{"formula": "C6H15CdN9O3", "sg": "#9", "xc": "r2SCAN+rVV10", "number of electrons in occupied 4d states per Cd atom": 10, "normalized first moment of the occupied Cd 4d projected density of states about the VBM [eV]": -6.26, "number of electrons in occupied 2p states per C atom": 2.8, "normalized first moment of the occupied C 2p projected density of states about the VBM [eV]": -4.85, "number of electrons in occupied 2p states per O atom": 5.1, "normalized first moment of the occupied O 2p projected density of states about the VBM [eV]": -4.04}
{"formula": "CaRhTeO6", "sg": "#163", "xc": "r²SCAN", "number of electrons in occupied 2p states per O atom": 5.0, "normalized first moment of the occupied O 2p projected density of states about the VBM [eV]": -3.50}
{"formula": "MgRh2Bi", "sg": "#139", "xc": "r²SCAN", "number of electrons in occupied 4d states per Rh atom": 8.6, "band center ε_4d − EF of occupied Rh states [eV]": -2.50, "number of electrons in occupied 6s states per Bi atom": 1.7, "band center ε_6s − EF of occupied Bi states [eV]": -12.13, "number of electrons in occupied 6p states per Bi atom": 3.4, "band center ε_6p − EF of occupied Bi states [eV]": -4.75}
{"formula": "CsTlPaCl6", "sg": "P-31c", "xc": "r2SCAN+rVV10", "number of electrons in occupied 5p states per Cs atom": 6.0, "normalized first moment of the occupied Cs 5p projected density of states about the VBM [eV]": -8.83, "number of electrons in occupied 6s states per Tl atom": 2.0, "normalized first moment of the occupied Tl 6s projected density of states about the VBM [eV]": -5.42, "number of electrons in occupied 6p states per Tl atom": 0.6, "number of electrons in occupied 6d states per Pa atom": 2.2}
{"formula": "NbTe3", "sg": "Cmcm", "xc": "r2SCAN+rVV10", "number of electrons in occupied 4d states per Nb atom": 4.3, "band center ε_4d − EF of occupied Nb states [eV]": -2.57, "number of electrons in occupied 5s states per Te atom": 1.8, "band center ε_5s − EF of occupied Te states [eV]": -11.27, "number of electrons in occupied 5p states per Te atom": 4.1, "band center ε_5p − EF of occupied Te states [eV]": -2.97}
{"formula": "Ba2Au7Ga", "sg": "#115", "xc": "r²SCAN", "number of electrons in occupied 5p states per Ba atom": 6.0, "band center ε_5p − EF of occupied Ba states [eV]": -13.69, "number of electrons in occupied 5d states per Au atom": 9.8, "band center ε_5d − EF of occupied Au states [eV]": -4.29, "number of electrons in occupied 4s states per Ga atom": 1.6, "band center ε_4s − EF of occupied Ga states [eV]": -5.85}
{"formula": "BaPd5As2", "sg": "Immm", "xc": "r²SCAN", "number of electrons in occupied 5p states per Ba atom": 6.0, "band center ε_5p − EF of occupied Ba states [eV]": -13.46, "number of electrons in occupied 4d states per Pd atom": 9.3, "band center ε_4d − EF of occupied Pd states [eV]": -2.95, "number of electrons in occupied 4s states per As atom": 1.6, "band center ε_4s − EF of occupied As states [eV]": -11.84}
{"formula": "Y2AlB2", "sg": "#65", "xc": "r²SCAN", "number of electrons in occupied 4d states per Y atom": 2.1, "band center ε_4d − EF of occupied Y states [eV]": -2.29, "number of electrons in occupied 3p states per Al atom": 2.1, "band center ε_3p − EF of occupied Al states [eV]": -2.04, "number of electrons in occupied 2p states per B atom": 2.5, "band center ε_2p − EF of occupied B states [eV]": -3.01}